Simulation summary

[HSE] MgSr₂Ba [P4/mmm]: Debye temperature ΘD from the average sound velocity = 147.1 K
[GGA-PBEsol] Ca₃Na₃AsSb₂ [P6̄2m]: Debye temperature ΘD from the average sound velocity = 298.7 K
[GGA-PBEsol] In₂YRbI₆ [R3]: Debye temperature ΘD from the average sound velocity = 66.34 K
[HSE12] Pb2CuS3 [Immm]: Debye temperature ΘD from the average sound velocity = 224.2 K
[LDA] Rb₂AsPS₄ [P1]: Debye temperature ΘD from the average sound velocity = 168.9 K
[GGA-PBEsol] Nb₂Hf₂CN₃ [Pmm2]: Debye temperature ΘD from the average sound velocity = 553.9 K
[GGA-PBEsol] Lu₄Ca₃O₉ [R32]: Debye temperature ΘD from the average sound velocity = 389.3 K
[GGA-PBEsol] ZrTaNbSi6 [P2]: Debye temperature ΘD from the average sound velocity = 610.8 K
[GGA-PBEsol] MgCd₅SSe₅ [R3]: Debye temperature ΘD from the average sound velocity = 191.3 K
[GGA-PBEsol] BaSrMoWO8 [I-4m2]: Debye temperature ΘD from the average sound velocity = 253.8 K
[GGA-PBEsol] Ba4BiCl5 [Immm]: Debye temperature ΘD from the average sound velocity = 166.6 K
[GGA-PBEsol] CuIr₂Hf [I4/mmm]: Debye temperature ΘD from the average sound velocity = 305.0 K